Simulation summary

Task: estimate the r²SCAN+rVV10 result for Rh2Si3Te3 [R-3].
Answer: bulk modulus K 109 GPa